DFT results

* MoO2Cl2 adsorbed on amorphous HfO2 with 6.7 F per nm², coverage 0.84 per nm², intact: ωB97M-V//r2SCAN+rVV10 (remark: not checked against measurements; one small patch, and a learned potential made the glass; the surface is metastable, as it has a lower form; at best metastable, as a reacted form is lower in r2SCAN+rVV10) binding energy to the surface (negative if bound) -1.29 eV
* Si₂H₆ adsorption on Ge(100)-2×1 with a single Cl on each atom of every dimer, coverage 0.78 per nm², intact: ωB97M-V//r2SCAN+rVV10 (remark: not checked against measurements; at best metastable, as a reacted form is lower in r2SCAN+rVV10) binding energy to the surface (negative if bound) -0.27 eV
* atomic N adsorbed on Ir(111), with a quarter layer of O in fcc hollows (2×2), coverage 0.98 per nm²: rev-vdW-DF2 (remark: not checked against measurements) binding energy to the surface (negative if bound) -4.98 eV, adsorption energy E_ads, with ½ E(N₂) as the adsorbate reference 0.18 eV
* SiCl₄ on unpassivated Si(111) (2×2) with adatoms and rest atoms, coverage 0.65 per nm², intact: ωB97M-V//r2SCAN+rVV10 (remark: the same calculation in r2SCAN+rVV10 missed its lab check; at best metastable, as a reacted form is lower in r2SCAN+rVV10) binding energy to the surface (negative if bound) -0.60 eV
* OH adsorbed on amorphous SiO2 with 2.1 OSiMe3 and 2.1 OH per nm², coverage 0.69 per nm², intact: RPBE-D3//r2SCAN+rVV10 (remark: not checked against measurements; distant slab atoms move, so it may depend on the cell's size; one small patch, and a learned potential made the glass; the surface is metastable, as it has a lower form) binding energy to the surface (negative if bound) -0.45 eV
* AsH₃/r-TiO₂(110) (clean), coverage 0.87 per nm², intact: RPBE-D3//r2SCAN+rVV10 (remark: not checked against measurements; depends on the slab's thickness) binding energy to the surface (negative if bound) -0.63 eV
* Ru(101̄1) with adsorbed CH₃CH(CH₃)CH(CH₃)CH₃: rev-vdW-DF2 (remark: this method missed its lab check) ΔE_ads (negative for stable adsorption) -0.77 eV, E_f (vs. CH₄(g), H₂(g)) 2.40 eV
* adsorbed SiH₂Cl₂ on a bare α-Al₂O₃ (0001) surface, coverage 0.73 per nm², intact: RPA@PBEsol//r2SCAN+rVV10 (remark: not checked against measurements; at best metastable, as a reacted form is lower in r2SCAN+rVV10) binding energy to the surface (negative if bound) -0.66 eV
* C₂H₆* on the Si-terminated hexagonal MoSi₂(101̄1) surface: RPBE//rev-vdW-DF2 (remark: the same calculation in rev-vdW-DF2 missed its lab check) ΔE_ads (negative for stable adsorption) 0.12 eV, E_f (vs. CH₄(g), H₂(g)) 0.94 eV
* AlMeCl2 adsorbed on TiN(111), with a full layer of NH in the places of the next N, coverage 1.08 per nm², intact: r2SCAN+rVV10 (remark: not checked against measurements; an idealized termination; counts from the monomer, though the vapour can be largely dimers) binding energy to the surface (negative if bound) -1.69 eV
* AlCl3 adsorbed on a free monolayer of h-BN, coverage 0.74 per nm², intact: r2SCAN+rVV10 (remark: not checked against measurements; counts from the monomer, though the vapour can be largely dimers) binding energy to the surface (negative if bound) -0.82 eV
* aniline on the clean Rh(111) surface, coverage 1.01 per nm², intact: r2SCAN+rVV10 (remark: this method missed its lab check) binding energy to the surface (negative if bound) -3.31 eV
* acetylacetone (enol) adsorbed on fluorinated bixbyite In2O3(111), with 3.4 bridging F per nm², coverage 0.56 per nm², intact: RPBE-D3//r2SCAN+rVV10 (remark: not checked against measurements; at best metastable, as a reacted form is lower in r2SCAN+rVV10; a bond of the surface opens) binding energy to the surface (negative if bound) -1.23 eV
* Hf(NMe2)4 adsorbed on Mo(110), with half a layer of O in threefold hollows (2×1), coverage 0.89 per nm², intact: rev-vdW-DF2 (remark: not checked against measurements; partly dissociated, with a bond stretched by over 18%; at best metastable, as a reacted form is lower in r2SCAN+rVV10) binding energy to the surface (negative if bound) -2.78 eV